DFT results

Formula & System & Method & Remark & Result \\
\hline
a-GaZnO (Ga:Zn = 5:1) & Ga atom (bonded to 5 O at 1.79 to 2.28 Å), defect-free, quenched sample 5 & HSE06 on r2SCAN geometries & such values missed their lab check; a learned potential made the glass & ⁷¹Ga quadrupole coupling constant (C_Q) -19.7 MHz \\
aqueous-phase OH⁻ attack cleaving the Hf–N linkage of the Hf(OH)3-NH2 cluster representing an oxidized hafnium nitride surface & 3 further explicit waters, etchant at 1 mol/L, hydrolysis & LC-ωPBE-D3(BJ)/SMD//B3LYP-D4 & this method missed its lab check; includes the metal's uptake of water; the metal may hold too few waters & complexation free energy at 25 °C (reactant complex minus separated reactants) -144.7 kJ/mol; Gibbs free energy of activation for Hf–N bond cleavage at 25 °C relative to the separated reactants -95.2 kJ/mol; ΔGPC relative to isolated reactants (T = 25 °C) -128.9 kJ/mol \\